Calculated properties

Crystal & Space group & Method & Result \\
\hline
ZnNb₅B₂ & #140 & r²SCAN & n(Nb 4d) per atom summed over filled states 4.2; band center ε_4d − E$_F$ of occupied Nb states -1.96 eV; n(Zn 3d) per atom summed over filled states 9.9; band center ε_3d − E$_F$ of occupied Zn states -7.09 eV; n(B 2p) per atom summed over filled states 2.5; band center ε_2p − E$_F$ of occupied B states -3.11 eV \\
Rh2In2Ga & P4/mbm & r²SCAN & n(Rh 4d) per atom summed over filled states 8.5; band center ε_4d − E$_F$ of occupied Rh states -2.78 eV; n(In 5s) per atom summed over filled states 1.0; band center ε_5s − E$_F$ of occupied In states -6.51 eV; n(In 5p) per atom summed over filled states 2.0; band center ε_5p − E$_F$ of occupied In states -4.04 eV \\